Computed values

Q: What does r2SCAN meta-GGA give for ordered ThAs0.75P0.25 [Im-3m] (remark: doubtful: the cell and its end members may not have kept one structure)?
A: The alloy formation enthalpy from the Pm-3m parent compounds ThP and ThAs is 8.171 meV atom⁻¹.